crystal & symmetry & method & remark & result \\
\hline
Al$_{2}$InZr & P4/mmm, #123 & r2SCAN-L & - & calculated band gap 0.00 eV \\
CuNi$_{2}$MnN & P4/mmm, #123 & DFT (LDA) & not the ground state & density of states within about 0.4 eV of the Fermi level 0.821 states/eV per atom; spin polarisation near the Fermi level -16.07 %; largest spin moment on one atom 2.967 μB \\